Computed values

crystal	symmetry	theory	equilibrium volume predicted by a machine-learned interatomic potential [Å³ per atom]	ΔEf (MLIP-only relaxation) [eV per atom]	energy above the hull after geometry optimization with a machine-learning force field alone [meV atom⁻¹]
copper metavanadate	P4/mmm	the learned potential PET-OMATPES, at its own relaxed structure and not DFT's	27.02	-2.005	58